First-principles data

Calculations on Cl at the (20-21)[1-210] symmetric tilt grain boundary in hcp Ru (one solute atom per 0.72 nm²) with GGA-PBEsol (remark: only its sign in r2SCAN was checked against measurements) yield a Rice-Wang change in the work of separation per solute atom (negative if embrittling) (solute at its most stable site on either fracture surface) of -4.87 eV. Calculations on the reaction of [Hf(C2H3O2)(OH)(H2O)4]²⁺ with C2H4O2 in water to give [Hf(C2H3O2)2(H2O)4]²⁺ and H2O (ligand, in any protonation state: acetate) with ωB97M-V/SMD//B3LYP-D4 with no outer waters (remark: not checked against measurements, and ωB97M-V/SMD's mean absolute error on binding constants is 9.3 log units) yield a log10 of the equilibrium constant at 25 °C of 1.9 and a standard Gibbs energy of reaction at 25 °C of -11.0 kJ/mol. With r²SCAN+rVV10, we obtain for polar o-HfO2 with 12.5% of the cations replaced by Gd and 3.12% of the O sites left vacant as compensation (in-plane cell vectors of the polar phase's (001) plane scaled by -2% biaxial strain, own orientation of lowest energy, one special quasi-random Hf28Gd4O62 cell) (remark: not checked against measurements) an energy relative to the polar Pca21 film of -24.8 meV per formula unit. Calculations on the reaction H2S(g) → S(surface) + H2(g) on Mo(211) slab, initially bare, with S surface coverage of 1.0 atoms per square nanometre (A = 0.97 nm² per surface cell) with RPBE//r²SCAN+rVV10 (remark: r2SCAN+rVV10 missed its lab check; r2SCAN+rVV10's magnetism here may be an artefact) yield a mean reaction energy (from zero up to this coverage) of -2.24 eV. With r²SCAN with HSE06 band edges, we obtain for Pt on Ti's site in tetragonal BaTiO3 [P4mm] (remark: the perfect host is probably unstable at 0 K; a charge may not be stable) a zero phonon line (electron capture at charge +1) of 2.41 eV, a relaxation energy (electron capture at charge +1) of 0.63 eV, a mean phonon energy (electron capture at charge +1) of 76 meV, a lower bound on the Huang Rhys factor (electron capture at charge +1) of 8.4, a classical barrier to nonradiative capture (electron capture at charge +1) of 1.24 eV and an emission width at 300 K (electron capture at charge +1) of 0.54 eV. With RPBE//r²SCAN+rVV10, we obtain for the etch reaction 1/2 Al2O3(s) + 3 CH3SH(g) → Al(SCH3)3(g) + 1.5 H2O(g) of bulk Al2O3 [R-3c] (remark: only r2SCAN+rVV10 has a lab check's verdict) an overall reaction energy per atom removed of 2.07 eV. Calculations on a Re_Sr center in cubic TiSrO3 with r²SCAN (remark: this charge state isn't settled) yield a distance from the Re atom to its nearest neighbour, O (charge +2) of 1.93 Å and a displacement of the Re atom from the lattice site (charge +2) of 0.98 Å. Calculations on Pd diffusion along the coincident-site Ru(0001)/TiN(111) heterointerface (Ti-terminated TiN) (lattices matched 16:13 by surface cells, in-plane rotation 13.9°, TiN lattice strained to fit by 0.3% and 0.3%) with RPBE (remark: the same calculation in r2SCAN missed its lab check; an idealized interface) yield an energy of the substitutional Pd above the most stable state of Pd there of 0.00 eV and an energy of the pair of substitutional Pd and a vacancy on Ru sites above the most stable state of Pd there of 1.43 eV. Calculations on an ordered monolayer of the phosphonic acid C10H6F17O3P (R-PO(OH)2 → RPO3H* + ½ H2, R = 1H,1H,2H,2H-perfluorodecyl) on Al(111) (clean surface) (surface density 3.63 molecules per nm², 1 in each cell) with rev-vdW-DF2 (remark: not checked against measurements) yield a work function of the uncoated surface of 4.30 eV. Calculations on a C atom (in C5HF6O2; bonded to O and 2 C; one of 2 alike) of reacted hexafluoroacetylacetone (enol) (split into C5HF6O2 (on Cu) and H (on O)) on bare Cu2O(111) (coverage 0.81 per nm²) with PBEsol ΔSCF on r²SCAN+rVV10 geometries (remark: its lab check passed, but had no case like this; another termination may be more stable; the surface is metastable, as it has a lower form; includes a rearrangement of the slab; other products may be lower; less sure, as electrons probably drifted into a level that the hole pulls down) yield a core-level C 1s binding energy (from the vacuum level of the adsorbate-free surface, calibrated to one measured line) of 291.34 eV. With rev-vdW-DF2, we obtain for CH3CHO adsorbate on Al/Cu-terminated η2-CuAl(001) slab (axes b < c < a) a shortest bond from adsorbate C to surface Al of 2.08 Å, a shortest bond from adsorbate O to surface Al of 1.76 Å, a longest C-H bond length within the adsorbate of 1.11 Å, a C-C bond length within the adsorbate of 1.52 Å and a C-O bond length within the adsorbate of 1.42 Å. With PBEsol on rescaled r²SCAN geometries, we obtain for a free-standing 0.45 nm thick (0001) film of Re [P63/mmc] (2 atomic layers, 300 K, current along [11-20]) (remark: not checked against measurements) a ballistic conductance per width of 9.43 G₀/nm, a ballistic conductance per cross-sectional area of 1.64 ×10¹⁵ S/m², a ratio to the bulk's ballistic conductance per area of 1.42 and a ratio to the bulk's conductivity (at the same constant relaxation time) of 1.32.